Calculated properties

With r2SCAN, we obtain for orthorhombic Ag2SO4 (Fddd) an elastic constant (C11) of 79.2 GPa, an elastic constant (C12) of 55.4 GPa, an elastic constant (C13) of 64.7 GPa, an elastic constant (C22) of 70.5 GPa, an elastic constant (C23) of 69.3 GPa and an elastic constant (C33) of 128 GPa.
Calculations on Ba<sub>6</sub>AsS<sub>2</sub>Cl<sub>3</sub> (No. 12) with HSE06 yield a theoretical band gap of 0.00 eV.
Calculations on Rh<sub>7</sub>Zn (No. 225) with r2SCAN yield a states at the Fermi level per eV per atom of its element (Rh 4d) of 1.08 and a states at the Fermi level per eV per atom of its element (Zn 3d) of 0.016.
Calculations on Rb<sub>2</sub>KUO<sub>4</sub> (No. 12) with r2SCAN+U yield a largest spin moment within a sphere of 0.85 μB.
With r2SCAN+U, we obtain for MoPO4 (Cmcm) an energy above hull of 0.0 meV/atom and a density of 4.46 g/cm³.
Calculations on Ba<sub>2</sub>SrTeO<sub>6</sub> (No. 148) with r2SCAN yield a field gradient Vzz (Ba) of 3.39 ×10²¹ V/m², a field gradient's asymmetry (Ba) of 0.00, a quadrupole coupling size (Ba) of 19.4 MHz, a highest NQR line (Ba) of 9.68 MHz, a field gradient Vzz (Sr) of 1.69 ×10²¹ V/m² and a field gradient's asymmetry (Sr) of 0.00.
With HSE06, we obtain for Cs<sub>3</sub>CuF<sub>7</sub> (No. 127) a theoretical band gap of 0.45 eV.
Calculations on MoP<sub>4</sub>O<sub>12</sub> (No. 15) with r2SCAN+U yield a volume of 12.8 Å³/atom.
Calculations on MgRhIrZn (No. 216) with r2SCAN yield an absorption of a small sphere in water (400 to 700 nm) of 24 μm²/μm³ and an absorption of a small sphere in water (700 to 1350 nm) of 4.4 μm²/μm³.
Calculations on Cs<sub>2</sub>KTmF<sub>6</sub> (No. 225) with r2SCAN yield a formation energy of -3.64 eV/atom.
With HSE06, we obtain for K<sub>3</sub>LiPtO<sub>4</sub> (No. 15) a sizes of the largest moments within atomic spheres (Pt) of 0.73 μB and a sizes of the largest moments within atomic spheres (O) of 0.35 μB.
Calculations on YRh4Sn3 (R-3m) with r2SCAN yield a permittivity at 633 nm (ε1) of 3.0 and a permittivity at 633 nm (ε2) of 14.
With r2SCAN, we obtain for Y<sub>2</sub>Cr<sub>4</sub>Si<sub>3</sub>C<sub>3</sub> (No. 15) a states at the Fermi level per eV per atom of its element (Y 4d) of 0.16, a states at the Fermi level per eV per atom of its element (Cr 3d) of 0.36, a states at the Fermi level per eV per atom of its element (Si 3p) of 0.10 and a states at the Fermi level per eV per atom of its element (C 2p) of 0.058.
With r2SCAN, we obtain for CrFe<sub>6</sub>Ge (No. 123) a reflectance (450 nm) of 56 %, a reflectance (550 nm) of 65 %, a reflectance (633 nm) of 65 % and a reflectance (650 nm) of 64 %.
Calculations on Y<sub>2</sub>Pd<sub>3</sub>Al<sub>5</sub> (No. 36) with r2SCAN yield a states at the Fermi level per eV per atom of its element (Y 4d) of 0.66, a states at the Fermi level per eV per atom of its element (Pd 4d) of 0.14 and a states at the Fermi level per eV per atom of its element (Al 3p) of 0.34.
With r2SCAN+rVV10, we obtain for Sr<sub>6</sub>RhPt (No. 38) a field gradient Vzz (Rh) of -2.08 ×10²¹ V/m² and a field gradient's asymmetry (Rh) of 0.62.